1. the reaction MoF5* + SiH3* → MoF4* + SiH3F* on Si-terminated Mo3Si(110): RPBE//rev-vdW-DF2 activation barrier from the separately adsorbed reactants 0.54 eV
2. alpha-quartz SiO<sub>2</sub> (P3<sub>2</sub>21, no. 154), pair made of F replacing O and Ge replacing Si, charge -1, atom: Si with 3 O at 1.65 to 1.70 Å, 1 F at 1.69 Å and 1 Ge at 2.50 Å, 1.3 Å from the defect: r2SCAN ΔSCF (remark: such values missed their lab check; the frozen core may make Si's shifts 10 to 20% too large) core-level Si 2p binding-energy shift (relative to the perfect crystal) -1.32 eV, initial-state part of the Si 2p shift (relative to the perfect crystal) -0.72 eV, final-state (screening) part of the Si 2p shift (relative to the perfect crystal) -0.60 eV
3. the reaction CH3C(C)CHCCH2* → CH3C(C)CH* + CH2C* on Ru(0001): rev-vdW-DF2 (remark: not checked against measurements) reaction energy (each species adsorbed separately) -0.15 eV
4. MoS<sub>2</sub> (2H, freestanding monolayer, 2% biaxial tension) with Nb in place of one Mo atom: r2SCAN+rVV10 (remark: a lower bound, as the guest's own compounds aren't counted; not checked against measurements) formation energy when neutral (Mo-rich, with Nb from bcc Nb) -0.73 eV, formation energy when neutral (S-rich, with Nb from bcc Nb) -3.46 eV
5. BaTiO<sub>3</sub> (barium titanium oxide) (P4mm, no. 99), tetragonal perovskite structure, in tension along [110], other stresses relaxed: r2SCAN (remark: in r2SCAN the structure is unstable, or nearly so, even before it's strained) transverse strain (along [001], at 30% tensile strain) -8.5 %, transverse strain (along [001], at 32.5% tensile strain) -8.7 %, transverse strain (along [001], at 35% tensile strain) -8.9 %, transverse strain (along [001], at 37.5% tensile strain) -9.0 %, transverse strain (along [001], at 40% tensile strain) -9.3 %, transverse strain (along [001], at 42.5% tensile strain) -9.3 %
6. free-standing rutile (P42/mnm) GeO<sub>2</sub>(001) slab with 3 cation layers, bare, held to its symmetry: HSE06 on r2SCAN+rVV10 geometries (remark: not checked against measurements; keeps its phase only while its symmetry is held; the k-mesh can miss a band edge) electron affinity (from the bulk band edge, mean of both faces) 4.93 eV
7. free-standing (011) slab of monoclinic (P21/c) ZrO<sub>2</sub> with 8 cation layers, with 3 × (O added as a peroxide) on each face per 38 Å² cell: r2SCAN+rVV10 (remark: not checked against measurements) surface energy (mean of both faces, relative to the crystal and free O2 at 0 K) 2.3 J/m², energy relative to the bulk monoclinic (P21/c) phase and free O2 at 0 K 677.9 meV per cation, energy change from the bare film (per O added as a peroxide, taking up O2, negative if favorable) 0.386 eV, magnitude of the difference between its faces' vacuum levels 0.01 eV, change in ionisation energy from the bare film (from the bulk band edge, mean of both faces) 1.37 eV
8. Si–H bond cleavage by water, assisted by aqueous H<sub>3</sub>PO<sub>4</sub>, in Si(SiH<sub>3</sub>)<sub>3</sub>-H (a cluster model of Si), 3 further explicit waters, etchant at 1 mol/L, direct path with no adduct: ωB97M-V/SMD//B3LYP-D4 (remark: this method missed its lab check; the change with temperature is unreliable) Gibbs energy barrier at 80 °C (largest rise from the reactants or any minimum reached first) 159.7 kJ/mol, log10 of the Eyring rate per bond in s⁻¹ (80 °C, 1 mol/L of etchant) -10.8, Gibbs energy barrier at 160 °C (largest rise from the reactants or any minimum reached first) 176.2 kJ/mol, log10 of the Eyring rate per bond in s⁻¹ (160 °C, 1 mol/L of etchant) -8.3
9. the gas-phase dissociation SF3Cl → SF3 + Cl: ωB97M-V//ωB97X-D3(BJ) (remark: not checked against measurements) bond dissociation energy at 0 K 2.40 eV
10. x = 1.75 composition of a-SiOₓ modeled by Si<sub>40</sub>O<sub>70</sub>, reaction Si-O + NH3 → Si-NH2 + H-O of one molecule with one Si-O bond, at one 1.63 Å bond picked as typical, with the attacked Si bonded to 3 O and 1 Si, and the leaving O to 2 Si at an angle of 144° to the bond, in the product: r2SCAN+rVV10 (remark: the glass is a bond-switching model; other bonds change too) distance from the attacked Si to the leaving O 2.87 Å, distance from the attacked Si to the molecule's N 1.78 Å, distance from the molecule's N to the transferred H 3.27 Å, distance from the leaving O to the transferred H 0.97 Å
11. an isolated pair of neutral Cu and Mo atoms, lowest electronic state found, relative to the separate atoms: scalar-relativistic PBE0 (remark: not checked against measurements) interaction energy (1.3 Å apart) 29.85 eV, interaction energy (1.4 Å apart) 19.00 eV, interaction energy (1.5 Å apart) 11.90 eV, interaction energy (1.6 Å apart) 7.244 eV, interaction energy (1.8 Å apart) 2.130 eV, interaction energy (2 Å apart) -0.119 eV
12. [Cu(OH)₃(H₂O)]⁻ in aqueous solution, square planar, doublet: B3LYP-D4/C-PCM with no outer waters O-H bond length of the most positive H 0.971 Å, zero-point energy 161.7 kJ/mol, coordination number of Cu 4